Q: What does PBEsol on r2SCAN geometries give for one impact of a neutral 25 eV Ar atom on Si(111), with one H on each top Si atom (incident along the normal, on a line that passes 1.72 Å from H 1.5 Å above the top and 1.72 Å from Si at the top, slab at 0 K) (remark: not checked against measurements; a longer run might end differently; one trajectory, not a mean)?
A: The lasting energy change (of the relaxed slab holding the Ar and whatever left it, at rest, over the untouched slab and the free projectile) is 5.91 eV.